According to r²SCAN, the Σ5 (210)[001] symmetric tilt GB in CsCl-type NiAl with Co on Ni sites (solute coverage 2.73 atoms/nm²) (remark: the solute's site lies off the boundary plane; the functionals differ on the solute's moment) has a magnetic moment of the Co solute of 1.06 Bohr magnetons.